DFT results

compound	space group	method	remark	result	lab value
La9In4	I4/m	r2SCAN	-	plasma frequency 1.70 eV; rms Fermi velocity 1.89 ×10⁵ m/s; resistivity times mean free path 34.9 ×10⁻¹⁶ Ω m²; lowest plasma frequency 1.59 eV; highest plasma frequency 1.75 eV; resistivity times mean free path along best axis 33.5 ×10⁻¹⁶ Ω m²	-
Hf2ZrGa4	No. 139	r2SCAN	-	absorption of a small sphere in water (400 to 700 nm) 11 μm²/μm³; absorption of a small sphere in water (700 to 1350 nm) 6.1 μm²/μm³	-
Cs2Pu3O8(SeO3)2	No. 2	r2SCAN	-	energy above hull 0.0 meV/atom; cohesive energy 4.86 eV/atom; density 5.65 g/cm³; formation energy with spin-orbit coupling -2.239 eV/atom	-
MgTe	No. 87	r2SCAN+rVV10	-	energy of formation -0.92 eV per atom	MgTe (phase not stated): formation enthalpy -50 kcal/mol (298 K)
Gd2HfN3	P-3m1	r2SCAN	-	nearest neighbours (Hf–N) 2.29 Å; nearest neighbours (Gd–N) 2.42 Å	-
Sr3Mg2Au3Sn	No. 38	r2SCAN	-	interband ε2 (0.5 eV) 87; interband ε2 (0.75 eV) 46; interband ε2 (1 eV) 33; interband ε2 (1.25 eV) 24; interband ε2 (1.5 eV) 20; interband ε2 (2 eV) 14	-
pyrochlore Pu2Zr2O7	-	r2SCAN	-	magnetisation 0.77 T	-
C14H18O3	No. 1	r2SCAN+rVV10 shifted to the HSE06 gap	-	refractive index at 589 nm (at 50° from c) 1.66; refractive index at 589 nm (at 52° from b) 1.68; refractive index at 589 nm (at 41° from c) 1.78	-
La2PtCu3Al4	No. 115	r2SCAN	-	nearest neighbours (Cu–Al) 2.50 Å; nearest neighbours (Pt–Al) 2.50 Å; nearest neighbours (La–Cu) 3.28 Å	-
Hf3Ni2Zn3	No. 189	r2SCAN	-	interband ε2 (3 eV) 16; interband ε2 (5 eV) 7.8	-
CaMg3O4	No. 47	r2SCAN	-	volume 10.5 Å³ per atom	-
Ba2Pd6PtGe	C2/m	r2SCAN	-	resistivity times mean free path along worst axis 50.4 ×10⁻¹⁶ Ω m²	-
YNiIrGe2	No. 129	r2SCAN	-	field gradient Vzz (Y) -0.54 ×10²¹ V/m²; field gradient's asymmetry (Y) 0.00; field gradient Vzz (Ni) -1.71 ×10²¹ V/m²; field gradient's asymmetry (Ni) 0.00; quadrupole coupling size (Ni) 6.70 MHz; highest NQR line (Ni) 3.35 MHz	-
Zr6TiRh5	No. 71	r2SCAN	-	states at the Fermi level 0.81 per eV per atom	-
SrIn(BO3)2	No. 148	r2SCAN	-	nearest neighbours (B–O) 1.37 Å; nearest neighbours (In–O) 2.16 Å; nearest neighbours (Sr–O) 2.53 Å	-
Sr2YPt4In3	P-4m2	r2SCAN	-	electrons per atom (filled shells, In 5p) 2.3; band centre from the Fermi level (filled shells, In 5p) -2.84 eV	-
LaZn2PN4	No. 121	r2SCAN	-	shear modulus 79.6 GPa; Young's modulus 206 GPa; Poisson ratio 0.29; density 6.20 g/cm³; hydrostatic bulk modulus 156 GPa; universal anisotropy index 1.2	-
EuTiO3	No. 140	r2SCAN	-	colour CIELAB (L*) 37; colour CIELAB (a*) 0.00; colour CIELAB (b*) -15; colour CIELAB (C*) 15	-
Pu2P3N7	No. 18	HSE06	-	calculated band gap 2.70 eV	-
La3Pd7Sb4	C2/m	r2SCAN	metallic, and in good metals electrons carry most of the heat	bulk over shear modulus 3.05; longitudinal sound speed 4.07 km/s; transverse sound speed 1.94 km/s; mean sound speed 2.19 km/s; Debye temperature 234 K; minimum lattice thermal conductivity 0.57 W/(m K)	-
Ti4AuAlC2	No. 187	r2SCAN	-	states at the Fermi level per eV per atom of its element (Ti 3d) 0.90; states at the Fermi level per eV per atom of its element (Au 5d) 0.076; states at the Fermi level per eV per atom of its element (Al 3p) 0.15; states at the Fermi level per eV per atom of its element (C 2p) 0.069	-
Fe6Pd12Au	R-3	r2SCAN	-	sizes of spin moments (with spin-orbit coupling, Fe) 3.40 μB; sizes of spin moments (with spin-orbit coupling, Pd) 0.33 μB; net spin moment (with spin-orbit coupling) 23.60 μB per formula unit	-
ZrRuSi	No. 189	r2SCAN	-	mean Bader basin volume (Zr) 13.1 Å³; mean Bader basin volume (Ru) 18.6 Å³; mean Bader basin volume (Si) 15.9 Å³	-
CoTi4(PO4)6	No. 148	r2SCAN+U	-	shear modulus 57.9 GPa; Young's modulus 149 GPa; Poisson ratio 0.29; density 3.11 g/cm³; hydrostatic bulk modulus 113 GPa; universal anisotropy index 0.36	-